Computed values

Rh/β-Ga₂O₃(001) was studied in r²SCAN, where its interface energy E_int equals 2.33 J m-2.
CoSi/AlP(001) was studied in r²SCAN, where its interface energy E_int equals 2.01 J m-2.